Computed values

Formula & System & Method & Remark & ¹¹⁹Sn isotropic hyperfine parameter [MHz] & A_dip(¹¹⁹Sn) (A∥ = A_iso + 2A_dip) [MHz] \\
\hline
cassiterite (stannic oxide) & Ta at the Sn position paired with Zn at the Sn position (Ta_Sn–Zn_Sn), charge 0, spin 1/2, about Cs symmetry, nucleus: Sn with 6 O at 2.05 to 2.08 Å, 4.8 Å from the atom with the most spin, mean of 2 alike & r2SCAN on HSE06 geometries & the isotropic part lacks core polarization & 21.7 & -0.62 \\